DFT results

At the optB88-vdW level, PbSiGe₂ in No. 160 ([11̄00] axis strained uniaxially by -3%) shows a D(E) averaged from about 0.2 eV below to about 0.2 eV above EF of 0.155 states/eV per atom and a Fermi-surface average of vF of 6.469 10⁵ m/s.
According to WC, Nb₃Mo₂CN₄ in No. 38 (ε_biax = +1.5% in the (001) plane, all other strains zero) has a calculated VBM–CBM gap of 0.00 eV.
At the GGA-PBEsol level, CuAu-ordered GaAlAs2 in P-4m2 (-1% biaxial strain in the (001) plane) shows a lowest zone-centre optic mode frequency (negative when imaginary) of 79.51 1/cm.
At the GGA-PBE level, the Ni-Au-Sn compound NiAuSn₈ in No. 21 shows a lattice constant a of 6.520 angstrom, a lattice parameter b of 11.64 angstrom, a cell length c of 6.558 angstrom, a D_calc of 8.041 g cm⁻³ and an average nearest-neighbor distance ⟨dNN⟩ of 2.757 angstrom.
According to GGA-PBE, the Zr-Fe-Sn compound Zr₅FeSn₃ in No. 193 has a lattice constant a of 8.707 angstrom and a cell length c of 5.829 angstrom.
At the r²SCAN level, ordered Sn₀.₂₅Si₀.₇₅O₂ in No. 71 shows a V/N of 8.9 Å3/atom.
At the SevenNet-l3i5+D3(BJ) (machine-learned potential) level, the indium selenide InSe in No. 160 shows a V/N of 29.8 Å3/atom.
At the r²SCAN level, Nb3Sn in Pm-3m (remark: doubtful) shows a Fermi-surface average of vF of 3.045 10⁵ m/s.
At the GFN1-xTB (tight binding) level, ordered InP₀.₆As₀.₄ in No. 160 shows a lowest zone-centre optic mode frequency (negative when imaginary) of 23.96 1/cm.
According to SevenNet-l3i5 (machine-learned potential), the cadmium zinc oxide Cd₅Zn₂O₇ in No. 12 (remark: without LO-TO splitting) has a highest Γ-point phonon frequency of 437 1/cm.
At the GGA-PBEsol level, the chromium ruthenium arsenide Cr₃RuAs₄ in No. 10 shows a lattice constant a of 5.484 angstrom, a lattice parameter b of 3.659 angstrom, a cell length c of 6.172 angstrom, a D_calc of 7.466 g cm⁻³, an average nearest-neighbor distance ⟨dNN⟩ of 2.488 angstrom and a β angle of the conventional unit cell of 90.28 deg.
According to GGA-PBE, ScAl₂BN₄ in No. 6 has a V/N of 10.3 Å3/atom.